Computed values

1. Ag1 Ga1 Si5 (space group P4/mmm, no. 123): DFT (PBEsol) (remark: without LO-TO splitting) ω_max(Γ) 290 cm^-1
2. Hf1 In4 Ta1 (space group P4/mmm, no. 123), -2% (001) biaxial strain: MACE-MPA-0 (machine-learned potential) (remark: without LO-TO splitting) ω_max(Γ) 172 cm^-1